InGa3PAs3 (R3m), +3% uniaxial strain along [1-100], other dimensions held | CHGNet 0.3.0 (machine-learned potential) (remark: without LO-TO splitting) | maximum zone-center phonon frequency (no LO-TO splitting) 192 1/cm